[PET-MAD-S 1.6 (machine-learned potential)] Fr₄Na₃LiTe₄ (I4̄2m): bulk elastic modulus = 13 GPa
[PET-MAD-S 1.6 (machine-learned potential)] TaPd8 (I4/mmm): bulk elastic modulus = 168 GPa
[r²SCAN] Rb₆TeSF₂ (Fm3̄m): bulk elastic modulus = 22 GPa
[GGA-PBEsol] CdHg₄Te₅ (Imm2): bulk elastic modulus = 42 GPa